Within rev-vdW-DF2, *RuO4 → *RuO3 + *O on CH3*-precovered Ru(0001), 5.9 CH3* nm⁻² (1.02 nm² surface supercell) (remark: this method missed its lab check on clean surfaces' barriers; the clean surface's value is doubtful) is found to have an ETS(covered) − ETS(clean), both relative to the gas phase of 0.88 eV.